Simulation summary

hexagonal magnesium cyanamide (MgCN₂) (P6₃/mmc, No. 194), (11-20)-oriented surface, 8.1 Å thin film by r2SCAN → electron affinity 1.70 eV
(100)-oriented tetragonal strontium ruthenium phosphide SrRuP surface (P4/nmm, No. 129), 6.0 Å thin film by r2SCAN → work function 3.30 eV
tetragonal FePd₂Zn intermetallic (P4/mmm, No. 123) by HSE12s → calculated band gap 0.00 eV
Y3Pt2AuZn3 (P-62m), (10-10) surface, 12.6 Å film by r2SCAN+SOC → work function 3.36 eV
MoRuGe4 (P21/m), (010) surface, 3.5 Å film by r2SCAN → density of states within about 0.2 eV of the Fermi level 0.838 states/eV per atom
rhombohedral PbB₂ZrO₆ (R-3, No. 148), neutral boron-site vacancy (V_B), 30-atom host supercell, chemical potentials taken from the elemental phases by r2SCAN → formation energy 10.24 eV
Pt2CuAl (P4/mmm), neutral Pt-on-Al antisite, 32-atom cell, from the pure elements by BEEF-vdW (remark: doubtful: it includes the strain energy of another functional's geometry) → formation energy 2.69 eV
AuSn3 (C2), neutral Sn vacancy (14-fold site), 32-atom cell, Sn-rich by optPBE-vdW (remark: doubtful: it includes the strain energy of another functional's geometry) → formation energy 0.07 eV
monoclinic SnSi₅Ge₆ (P2, No. 3) by HSE06 → calculated widest gap near the Fermi level 1.010 eV, calculated gap between filled and empty levels 1.010 eV
Ca2Zn2Bi3 (P-1) by r2SCAN+SOC → density of states within about 0.4 eV of the Fermi level 0.167 states/eV per atom
orthorhombic magnesium cadmium telluride MgCd₃Te₄ (Amm2, No. 38), cadmium-site bismuth (Bi_Cd) (site 1 of 2), 16.7% Bi doping by PBEsol+SOC (remark: doubtful) → net spin moment of the cell 0.076 μB, largest spin moment on one atom 0.019 μB
tellurium trioxide (TeO₃), oxygen-site nitrogen (N_O) in a sheet, substitution level 1/24 by HSEsol → electron affinity 6.65 eV
rhombohedral cobalt palladium oxide CoPdO₃ (R-3, No. 148), neutral cobalt-on-palladium antisite (Co_Pd), supercell size: 40 atoms by r2SCAN+rVV10 → spin polarisation near the Fermi level 54.99 %, largest spin moment on one atom 2.534 μB
Sc4ZrRu5 (P4/mmm), (110) surface, 9.0 Å film by r2SCAN+SOC → density of states within about 0.2 eV of the Fermi level 0.885 states/eV per atom
trigonal barium ruthenium platinum oxide BaRuPtO₆ (P312, No. 149) by PBEsol → volume 14.8 Å³ per atom
tetragonal Mg₆CuZn intermetallic (I4/mmm, No. 139) by PBEsol → elastic constant C33 48.55 GPa, elastic constant C44 34.09 GPa, Poisson's ratio (Hill average) 0.323, longitudinal speed of sound in a polycrystal 4.896 km/s, transverse speed of sound in a polycrystal 2.503 km/s, elastic Debye temperature 311.3 K